DFT results

| Compound | Theory | Remark | Result |
|---|---|---|---|
| Im-3m K(100) on Fm-3m PbS(100) | r2SCAN+rVV10 | this method failed a lab check: work of separation | ideal work of separation (W_sep) 0.44 J/m^2 |
| Pnnm PtGe2(101)/P3m1 CuScS2(11-20) | r2SCAN+rVV10 | this method failed a lab check: work of separation | ideal work of separation (W_sep) 1.25 J/m^2 |
| Fm-3m LaSe(100)/R3m InGaZnO4(11-20) | r2SCAN+rVV10 | this method failed a lab check: work of separation | ideal work of separation (W_sep) 1.73 J/m^2 |
| I4/mmm NbGa3(101)/F-43m AlSb(110) | r2SCAN+rVV10 | this method failed a lab check: work of separation | ideal work of separation (W_sep) 1.68 J/m^2 |
| P4/mmm MnPt(101)/P63/mmc Ru(0001) | r2SCAN+rVV10 | - | ideal work of separation (W_sep) 4.66 J/m^2; shortest nearest-neighbour distance across the interface 2.71 angstrom; CPD -0.05 eV |
| Fm-3m LaTe(100) on Pmc21 ScAlN2(010) [wurtzite (10-10)] | r2SCAN+rVV10 | this method failed a lab check: work of separation | ideal work of separation (W_sep) 1.13 J/m^2 |
| P-3m1 CaMg2Sb2(0001) on I4/mmm CaO2(001) | r2SCAN+rVV10 | - | ideal work of separation (W_sep) 2.31 J/m^2; shortest nearest-neighbour distance across the interface 1.89 angstrom; interface dipole Δ -0.24 eV |
| I41md NbAs(103)/Fm-3m CaF2(111) | r2SCAN+rVV10 | this method failed a lab check: work of separation | ideal work of separation (W_sep) 0.53 J/m^2 |
| Fd-3m ZrMo2(110)/P42/mnm IrO2(100) | r2SCAN+rVV10 | - | ideal work of separation (W_sep) 6.04 J/m^2; shortest nearest-neighbour distance across the interface 1.95 angstrom; CPD -2.28 eV |
| C2/c SrSiO3(10-1)/P-3m1 HfS2(0001) | r2SCAN+rVV10 | - | ideal work of separation (W_sep) 0.38 J/m^2; shortest nearest-neighbour distance across the interface 2.05 angstrom; interface dipole Δ -0.75 eV |
| Fm-3m SrO(100)/Cmcm Gd3NbO7(010) | r2SCAN+rVV10 | - | ideal work of separation (W_sep) 0.86 J/m^2; shortest nearest-neighbour distance across the interface 2.27 angstrom; interface dipole Δ -1.71 eV |
| Y-ended YB2(11−21)/Cu(111) interface | r2SCAN+rVV10 | this method failed its lab check | separation work 2.15 J/m^2; work of adhesion W_ad (at most 2γ_metal) 2.15 J/m^2; angle of contact 81 deg |
| Fm-3m Cs2PtCl6(110)/Pnma Sb2Se3(100) | r2SCAN+rVV10 | - | ideal work of separation (W_sep) 0.16 J/m^2; shortest nearest-neighbour distance across the interface 3.14 angstrom; interface dipole Δ 0.14 eV |
| Pm-3m ThTe(110)/I-42d MgGeAs2(100) | r2SCAN+rVV10 | this method failed a lab check: work of separation | ideal work of separation (W_sep) 1.66 J/m^2 |
| P4/nmm BiOI(001)/F-43m ZnSe(100) | r2SCAN+rVV10 | - | ideal work of separation (W_sep) 0.35 J/m^2; shortest nearest-neighbour distance across the interface 3.24 angstrom; interface dipole Δ -0.65 eV |
| Cmc21 WP2(021)/Cmcm ZrGe2(001) | r2SCAN+rVV10 | - | ideal work of separation (W_sep) 1.61 J/m^2; shortest nearest-neighbour distance across the interface 2.28 angstrom; CPD 0.89 eV |